HSE06 ΔSCF on r2SCAN geometries run on low-density amorphous structure of InGaZnO₄ at 4.75 grams per cubic centimetre, In atom (with a share of the trapped electrons; neighbours O at 2.08, 2.19 and 2.24 Å; nearest metal Zn at 2.59 Å; 1.79 Å from the defect) at an O vacancy (charge 0; the missing O was bonded to 2 In and 1 Zn; nearest metals In at 1.8 Å, Zn at 2.2 Å, In at 2.5 Å, Ga at 3.3 Å and In at 3.6 Å) (remark: not checked against measurements; a learned potential made the glass; includes a lasting rearrangement of the glass) finished: In 3d BE shift vs. mean In BE of the defect-free film = -0.16 eV
DFT (r2SCAN) run on NiAl (CsCl prototype), Σ5 (310)[001] symmetric tilt grain boundary, interstitial C, interstitial site of lowest energy, 1 impurity atom per 0.78 nm² (remark: not checked against measurements) finished: E_seg relative to a bulk NiAl interstitial site (negative = bound) = -2.00 eV